Task: estimate the r2SCAN+D3(BJ) result for Ge substituting for In (site 2 of 2) in InB2N3 (P3m1) (1 in 8).
Answer: calculated gap between filled and empty levels 0.000 eV